low-density amorphous structure of InGaZnO4 at 4.75 grams per cubic centimetre, In atom (bonded to 4 O and 1 H; to 5 O without the defect; 2.21 Å from the defect) at an O vacancy holding one H (charge -1; as H on metal; the missing O was bonded to 2 In and 1 Ga; nearest metals Ga at 1.6 Å, In at 2.3 Å, Ga at 3.3 Å, In at 3.6 Å and In at 3.7 Å) | r²SCAN (remark: such values missed their lab check, which had only other elements; a learned potential made the glass; metals trap two of the electrons, and in HSE06 such forms are almost never as stable as charge +1) | QCC C_Q for In-115 -250 MHz | asymmetry parameter of the nuclear quadrupole interaction 0.35